reaction MoH2(EtCp)2(g) + 28 N2O(g) → Mo(s) + 14 CO2(g) + 10 H2(g) + 28 N2(g) / r2SCAN+rVV10//rev-vdW-DF2 (remark: this method missed its lab check, putting depositions too far uphill) / reaction energy from total electronic energies: -64.27 eV / Gibbs free energy change at 200 °C for gaseous reactants and products each at 1 bar: -82.51 eV / Gibbs free energy change at 300 °C for gaseous reactants and products each at 1 bar: -85.70 eV / Gibbs free energy change at 400 °C for gaseous reactants and products each at 1 bar: -88.97 eV
clean Si0.25Ge0.75(001)-2×1, band of the symmetric Ge-H stretch of GeH3 bonded to Si (one mode per cell) at the reacting site after the step GeH4(g) → GeH3* + H* (at the two atoms of one dimer (bare Si and bare Si)), 2.5 nm² surface cell / GGA-PBEsol (remark: not checked against measurements; the product may have lower forms; rough, from few k-points) / total in-plane IR intensity per cell (both components added): 98 km/mol
gas-phase electron-impact dissociative ionization PtCl₄ + e⁻ → Cl⁺ + PtCl₃ + 2e⁻ / CCSD(T)//ωB97X-D3(BJ) (remark: not checked against measurements) / thermochemical threshold at 0 K: 14.60 eV
Ag_Cu in the outermost atomic layer of Cu(100) / r2SCAN+rVV10 on rescaled rev-vdW-DF2 geometries (remark: the same calculation in rev-vdW-DF2 missed its lab check on pure metals) / substitutional formation energy E_form (Ag supplied by solid silver, Cu removed to solid copper): -0.15 eV / segregation energy relative to the equivalent site 5.4 Å below the surface (negative if this site is favored): -0.68 eV
gas-phase reaction SiH3(OH) → SiH3 + OH / CCSD(T)//PBE0-D3(BJ) (remark: not checked against measurements) / enthalpy of bond dissociation at 298 K: 511.7 kJ/mol
gaseous NiHBr, name: bromohydridonickel / ωB97M-V//ωB97X-D3(BJ) / Ni 3d component of the MO hosting the attached electron after geometry relaxation of the anion: 65 % / Ni 4s component of the MO hosting the attached electron after geometry relaxation of the anion: 32 % / root-mean-square radius of the excess electron's orbital at the optimized anion geometry: 1.3 Å
cleavage of the ZrF₂–H bond in gas-phase ZrHF₂ / B2GP-PLYP-D3(BJ)//ωB97X-D3(BJ) (remark: not checked against measurements; a ground state's spin is unsure) / bond dissociation energy at 0 K: 3.16 eV
BO* dissociation to B* and O* on δ-Ni₂Si(100) with Ni termination (indexed with b < a < c) / optB88-vdW//rev-vdW-DF2 (remark: not checked against measurements) / reaction energy with each species adsorbed separately: 1.41 eV
diamond cubic Si (Fd-3m), Ag on Si's site next to interstitial H, charge -1, Cs symmetry, local vibrational mode: the 2nd highest of 2 / HSE06 at r2SCAN's lattice / harmonic frequency calculated in the 64-atom host supercell with one k-point: 1166 cm⁻¹
amorphous gallium zinc oxide with an atomic Ga:Zn ratio of 5:1, O atom (bonded to 2 Ga and 1 Zn; 3.04 Å from the defect) at interstitial H (charge +1; as a hydroxyl; nearest metals Ga at 2.4 Å, Ga at 2.6 Å, Ga at 2.6 Å, Ga at 2.8 Å and Ga at 3.4 Å) / HSE06 on r2SCAN geometries (remark: such values missed their lab check; a learned potential made the glass; includes a lasting rearrangement of the glass) / ¹⁷O quadrupolar coupling constant C_Q: 4.91 MHz
gas-phase abstraction reaction of HfCl₄ with SiCl₃ to give HfCl₃ and SiCl₄ / ωB97X-D3(BJ) / Δ‡S at 298 K and 1 bar (doublet PES, referenced to separated reactants): -170.4 J/(mol K) / vibrational zero-point component of Δ‡H on the doublet PES referenced to the separated reactants: 2.7 kJ/mol
gas-phase ion-pair formation e⁻ + Fe(iPr-amd) → Fe⁻ + iPr-amd⁺ (rearranged) + e⁻, iPr-amd: N,N'-diisopropylacetamidinato / ωB97M-V//ωB97X-D3(BJ) (remark: not checked against measurements; a ground state's spin is unsure) / thermochemical threshold at 0 K: 8.03 eV